First-principles data

DFT (PBEsol) gives Co1 Cu3 (P4/mmm, #123) an electronic density of states near the Fermi level (within about 0.2 eV) of 0.731 states/eV per atom, a Fermi velocity averaged over the Fermi surface of 3.746 10⁵ m/s, a spin polarization around the Fermi energy of -57.66 % and a maximum local spin moment of 1.618 μ_B.